Task: estimate the RPBE on rescaled rev-vdW-DF2 geometries result for Ti substituted for one Ta atom 0.9 Å beneath the N-terminated (10-11) surface of ε-TaN (remark: the same calculation in rev-vdW-DF2 missed its lab check on pure metals).
Answer: E_sub (Ti replacing Ta, solid Ti and Ta as references) -0.76 eV and seg. energy (ref. like site at depth 3.3 Å, negative favors this site) -0.05 eV

Q: What does r²SCAN+rVV10 give for the band of the scissor of AsH2 bonded to Si (one mode per cell) at the reacting site after the step AsH3(g) → AsH2* + H* (at the two atoms of one dimer (bare Si and bare Si)) on clean Si0.5Ge0.5(001)-2×1 (2.5 nm² cell) (remark: not checked against measurements; the product may have lower forms)?
A: The IR intensity per cell with the field normal to the surface is 1.0 km/mol.

Task: estimate the HSE06 on r²SCAN geometries result for a Ga atom (bonded to 4 O; to 5 O without the defect; 2.36 Å from the defect) at an O vacancy (charge +2; the missing O was bonded to 3 Ga and 1 Zn; nearest metals Ga at 2.4 Å, Ga at 2.4 Å, Ga at 2.5 Å, Zn at 2.7 Å and Zn at 3.0 Å) in amorphous ternary oxide containing gallium and zinc in a mole ratio of 2 to 1 (remark: such values missed their lab check; a learned potential made the glass; includes a lasting rearrangement of the glass).
Answer: gallium-71 quadrupolar coupling C_Q -18.1 MHz

Task: estimate the HISS result for W on Ga's site with added H near the interface of amorphous Al2O3 on β-Ga2O3(-201) (0.3 Å into the β-Ga2O3 from interface 1) (remark: one site in one model; one charge is only metastable; includes a wider rearrangement of the stack; its depth differs with its charge; not checked against measurements).
Answer: (0/-2) CTL referenced to the VBM of β-Ga2O3 5.50 eV

Q: What does RPBE give for Ru substituting for Si at the coincidence interface of C54 TiSi2(001) with Ru(0001) (one solute atom per 0.79 nm², matched at 1:3 surface cells, rotated by 29.9°, Ru strained by 2% and 1.4%, with a the shortest axis and c the longest) (remark: the same calculation in r2SCAN missed its lab check; an idealized interface, with no sites tried inside the Ru; the conductor would break within itself first)?
A: The Rice-Wang strengthening energy per solute atom (positive = strengthening, negative = embrittling), solute remaining on the TiSi2 surface is -1.06 eV.

Q: What does RPBE on rescaled rev-vdW-DF2 geometries give for Ir substituting for one Mo atom at a depth of 1.2 Å in Si-terminated hexagonal MoSi2(10-11) (remark: the same calculation in rev-vdW-DF2 missed its lab check on pure metals)?
A: The E_sub (Ir replacing Mo, solid Ir and Mo as references) is -0.32 eV and the seg. energy (ref. like site at depth 4.6 Å, negative favors this site) is -0.90 eV.

Task: estimate the DFT-HSE06 result for a Sc-on-Al substitution neighboring a Si-on-Al substitution in 2H-AlN (charge 0, spin 1/2, about C1 symmetry, nucleus: Al with 4 N at 1.87 to 1.94 Å, 2.97 Å from the atom with the most spin) (remark: the isotropic part lacks core polarization).
Answer: aluminum-27 A-tensor principal value closest to zero -6.20 MHz, intermediate-magnitude principal value of the ²⁷Al hyperfine tensor -6.38 MHz and aluminum-27 A-tensor principal value with the largest magnitude 13.3 MHz

Q: What does DFT-PBEsol give for the band of the antisymmetric N-H stretch of hydrogen-bonded NH2 bonded to Hf and Si (one mode per cell) at the reacting site after the step N-H* + HfCl4 → N-HfCl3* + HCl on β-Si3N4(0001) with 6.0 NH2 and 6.0 NH per nm² (1.5 nm² cell) (remark: not checked against measurements; the product may have lower forms)?
A: The IR intensity per cell with the field normal to the surface is 41 km/mol.

Q: What does PBEsol on r²SCAN geometries give for Sb solute in cubic Al1 Sc1 (space group Pm-3m) (rich limits set by the pure elements or spontaneous vacancies, ignoring other compounds) (remark: the same calculation in r2SCAN missed its lab check; may not be converged with the cell's size; this route is in doubt)?
A: The equilibrium activation energy Q for diffusion via Sc vacancies in the Sc-rich limit, measured from its lowest-energy site is 4.45 eV and the equilibrium activation energy for diffusion by the Sc vacancy mechanism, relative to its most stable site (Al-rich limit) is 1.65 eV.

Task: estimate the rev-vdW-DF2 result for Ru(cymene)(chd) adsorbed on Ru(10-15) precovered with 5.9 CO per nm² (1.69 nm² cell, chd: 1,3-cyclohexadiene, cymene: p-cymene) (remark: an adsorbate's ring lies on the surface, and has nearly left its metal).
Answer: shortest ruthenium-ruthenium bond from adsorbate to surface 2.48 angstrom, nearest-neighbour C_ads–Ru_surf distance 2.17 angstrom, d_max(C-C) within the adsorbate 1.54 angstrom and largest Ru-C bond length inside the adsorbate 2.46 angstrom

Task: estimate the LAK on r²SCAN geometries result for an O atom (neighbours Ga at 1.87 Å (which has 5 O), In at 2.22 Å (6 O), In at 2.24 Å (5 O), In at 2.28 Å (5 O); 2.54 Å from the defect) at interstitial H (charge -1; as H on metal; nearest metals In at 1.8 Å, Ga at 2.4 Å, Ga at 2.9 Å, In at 2.9 Å and Zn at 3.0 Å) in a-In–Ga–Zn–O with cation ratio In:Ga:Zn = 3:2:1 (remark: such values missed their lab check; a learned potential made the glass; usually not the lowest form at this charge).
Answer: ¹⁷O NMR quadrupolar coupling parameter C_Q 1.42 MHz and ηQ 0.72

Q: What does r²SCAN on HSE06 geometries give for a B-on-Mg substitution neighboring a Mg vacancy in rocksalt MgO (charge 0, spin 1/2, about Cs symmetry, nucleus: Mg with 6 O at 2.03 to 2.14 Å, 2.14 Å from the atom with the most spin, mean of 2 alike, the lower in isotropic coupling's size of 2 such) (remark: HSE06, which gave the structure, may spread the hole too far; the isotropic part lacks core polarization)?
A: The isotropic HFCC of magnesium-25 is 1.73 MHz and the anisotropic ²⁵Mg hyperfine coupling constant b (A∥ = a + 2b) is -0.14 MHz.